Simulation summary

| Compound | Case | Functional | Remark | Result |
|---|---|---|---|---|
| the gas-phase protolysis PtF6 + H2O2 → Pt(OOH)F5 + HF | - | transition-state theory with Eckart tunneling on PW6B95-D3(BJ)//ωB97X-D3(BJ) | the same calculation in ωB97M-V missed its lab check on rates; in ωB97M-V at 300 °C it's limited by collisions, so only an upper bound; overstated, as the saddle lies below the reactants; strong spin-orbit coupling is left out | log10 of the rate constant in cm³ molecule⁻¹ s⁻¹ (100 °C, high-pressure limit) -9.4; log10 of the rate constant in cm³ molecule⁻¹ s⁻¹ (200 °C, high-pressure limit) -9.3; log10 of the rate constant in cm³ molecule⁻¹ s⁻¹ (300 °C, high-pressure limit) -9.3; log10 of the rate constant in cm³ molecule⁻¹ s⁻¹ (400 °C, high-pressure limit) -9.3 |
| the gas-phase ligand exchange SiF4 + AlI3 → SiF3I + AlFI2 | - | transition-state theory with Eckart tunneling on ωB97M-V//ωB97X-D3(BJ) | not checked against measurements | log10 of the rate constant in cm³ molecule⁻¹ s⁻¹ (100 °C, high-pressure limit) -20.2; log10 of the rate constant in cm³ molecule⁻¹ s⁻¹ (200 °C, high-pressure limit) -19.0; log10 of the rate constant in cm³ molecule⁻¹ s⁻¹ (300 °C, high-pressure limit) -18.2; log10 of the rate constant in cm³ molecule⁻¹ s⁻¹ (400 °C, high-pressure limit) -17.6 |
| the gas-phase ligand exchange RuH3(O)F + SiH4 → RuH4(O) + SiH3F | - | transition-state theory with Eckart tunneling on r2SCAN-D4//ωB97X-D3(BJ) | not checked against measurements; a species has a lower, rearranged form | log10 of the rate constant in cm³ molecule⁻¹ s⁻¹ (100 °C, high-pressure limit) -15.2; log10 of the rate constant in cm³ molecule⁻¹ s⁻¹ (200 °C, high-pressure limit) -14.8; log10 of the rate constant in cm³ molecule⁻¹ s⁻¹ (300 °C, high-pressure limit) -14.5; log10 of the rate constant in cm³ molecule⁻¹ s⁻¹ (400 °C, high-pressure limit) -14.2 |
| the gas-phase protolysis MnCp2 + HI → MnCpI + CpH | - | transition-state theory with Eckart tunneling on r2SCAN-D4//ωB97X-D3(BJ) | the same calculation in ωB97M-V missed its lab check on rates; a ground state's spin is unsure | log10 of the rate constant in cm³ molecule⁻¹ s⁻¹ (100 °C, high-pressure limit) -13.8; log10 of the rate constant in cm³ molecule⁻¹ s⁻¹ (200 °C, high-pressure limit) -13.6; log10 of the rate constant in cm³ molecule⁻¹ s⁻¹ (300 °C, high-pressure limit) -13.5; log10 of the rate constant in cm³ molecule⁻¹ s⁻¹ (400 °C, high-pressure limit) -13.4 |
| gas-phase oxidative addition Ru(Me-amd)2(CO) + HI → RuH(Me-amd)2I(CO) | Me-amd: N,N'-dimethylacetamidinate | transition-state theory with Eckart tunneling on PBE0-D3(BJ)//ωB97X-D3(BJ) | the same calculation in ωB97M-V missed its lab check on rates; in ωB97M-V at 300 °C it's limited by collisions, so only an upper bound; overstated, as the saddle lies below the reactants; may be far slower at low pressure | log10 of the rate constant in cm³ molecule⁻¹ s⁻¹ (100 °C, high-pressure limit) -9.6; log10 of the rate constant in cm³ molecule⁻¹ s⁻¹ (200 °C, high-pressure limit) -9.6; log10 of the rate constant in cm³ molecule⁻¹ s⁻¹ (300 °C, high-pressure limit) -9.6; log10 of the rate constant in cm³ molecule⁻¹ s⁻¹ (400 °C, high-pressure limit) -9.7 |
| protonolysis reaction VOCl<sub>3</sub>(g) + N<sub>2</sub>H<sub>4</sub>(g) → VO(NH<sub>2</sub>NH)Cl<sub>2</sub>(g) + HCl(g) | - | transition-state theory with Eckart tunneling on r2SCAN-D4//ωB97X-D3(BJ) | the same calculation in ωB97M-V missed its lab check on rates; overstated, as the saddle lies below the reactants | log10 of the rate constant in cm³ molecule⁻¹ s⁻¹ (100 °C, high-pressure limit) -12.2; log10 of the rate constant in cm³ molecule⁻¹ s⁻¹ (200 °C, high-pressure limit) -12.8; log10 of the rate constant in cm³ molecule⁻¹ s⁻¹ (300 °C, high-pressure limit) -13.2; log10 of the rate constant in cm³ molecule⁻¹ s⁻¹ (400 °C, high-pressure limit) -13.5 |
| protonolysis reaction WCl<sub>5</sub>I(g) + HI(g) → WCl<sub>4</sub>I<sub>2</sub>(g) + HCl(g) | - | transition-state theory with Eckart tunneling on PW6B95-D3(BJ)//ωB97X-D3(BJ) | the same calculation in ωB97M-V missed its lab check on rates | log10 of the rate constant in cm³ molecule⁻¹ s⁻¹ (100 °C, high-pressure limit) -29.1; log10 of the rate constant in cm³ molecule⁻¹ s⁻¹ (200 °C, high-pressure limit) -25.7; log10 of the rate constant in cm³ molecule⁻¹ s⁻¹ (300 °C, high-pressure limit) -23.5; log10 of the rate constant in cm³ molecule⁻¹ s⁻¹ (400 °C, high-pressure limit) -21.9 |
| gas-phase ligand exchange Al(CH3CH(CH3)O)(CH3)2 + SiCl(CH3)3 → Al(CH3CH(CH3)O)(CH3)Cl + Si(CH3)4 | - | transition-state theory with Eckart tunneling on PBE0-D3(BJ)//ωB97X-D3(BJ) | not checked against measurements | log10 of the rate constant in cm³ molecule⁻¹ s⁻¹ (100 °C, high-pressure limit) -28.3; log10 of the rate constant in cm³ molecule⁻¹ s⁻¹ (200 °C, high-pressure limit) -25.8; log10 of the rate constant in cm³ molecule⁻¹ s⁻¹ (300 °C, high-pressure limit) -24.1; log10 of the rate constant in cm³ molecule⁻¹ s⁻¹ (400 °C, high-pressure limit) -23.0 |
| gas-phase ligand exchange MoH2(EtCp)2 + AlH3 → MoH3(EtCp) + AlH2(EtCp) | - | transition-state theory with Eckart tunneling on r2SCAN-D4//ωB97X-D3(BJ) | not checked against measurements; in ωB97M-V at 300 °C it's limited by the products' separation, so only an upper bound; needs a change of spin, so may be far slower | log10 of the rate constant in cm³ molecule⁻¹ s⁻¹ (100 °C, triplet path, high-pressure limit) -36.0; log10 of the rate constant in cm³ molecule⁻¹ s⁻¹ (200 °C, triplet path, high-pressure limit) -29.3; log10 of the rate constant in cm³ molecule⁻¹ s⁻¹ (300 °C, triplet path, high-pressure limit) -25.0; log10 of the rate constant in cm³ molecule⁻¹ s⁻¹ (400 °C, triplet path, high-pressure limit) -21.9 |
| gas-phase protolysis MoO2(acac)2 + HCl → MoO2(acac)Cl + Hacac | Hacac: acetylacetone (enol), acac: acetylacetonate | transition-state theory with Eckart tunneling on PW6B95-D3(BJ)//ωB97X-D3(BJ) | the same calculation in ωB97M-V missed its lab check on rates | log10 of the rate constant in cm³ molecule⁻¹ s⁻¹ (100 °C, high-pressure limit) -18.1; log10 of the rate constant in cm³ molecule⁻¹ s⁻¹ (200 °C, high-pressure limit) -17.1; log10 of the rate constant in cm³ molecule⁻¹ s⁻¹ (300 °C, high-pressure limit) -16.4; log10 of the rate constant in cm³ molecule⁻¹ s⁻¹ (400 °C, high-pressure limit) -15.8 |
| protonolysis reaction B(CH<sub>3</sub>)<sub>3</sub>(g) + HI(g) → BI(CH<sub>3</sub>)<sub>2</sub>(g) + CH<sub>4</sub>(g) | - | transition-state theory with Eckart tunneling on PW6B95-D3(BJ)//ωB97X-D3(BJ) | the same calculation in ωB97M-V missed its lab check on rates | log10 of the rate constant in cm³ molecule⁻¹ s⁻¹ (100 °C, high-pressure limit) -22.9; log10 of the rate constant in cm³ molecule⁻¹ s⁻¹ (200 °C, high-pressure limit) -20.9; log10 of the rate constant in cm³ molecule⁻¹ s⁻¹ (300 °C, high-pressure limit) -19.5; log10 of the rate constant in cm³ molecule⁻¹ s⁻¹ (400 °C, high-pressure limit) -18.5 |
| the gas-phase oxidative addition Ir(EtCp)(CO) + NH3 → IrH(EtCp)(NH2)(CO) | - | transition-state theory with Eckart tunneling on PW6B95-D3(BJ)//ωB97X-D3(BJ) | the same calculation in ωB97M-V missed its lab check on rates; needs a change of spin, so may be far slower; overstated, as the saddle lies below the reactants; may be far slower at low pressure; strong spin-orbit coupling is left out | log10 of the rate constant in cm³ molecule⁻¹ s⁻¹ (100 °C, singlet path, high-pressure limit) -9.7; log10 of the rate constant in cm³ molecule⁻¹ s⁻¹ (200 °C, singlet path, high-pressure limit) -10.6; log10 of the rate constant in cm³ molecule⁻¹ s⁻¹ (300 °C, singlet path, high-pressure limit) -11.2; log10 of the rate constant in cm³ molecule⁻¹ s⁻¹ (400 °C, singlet path, high-pressure limit) -11.5 |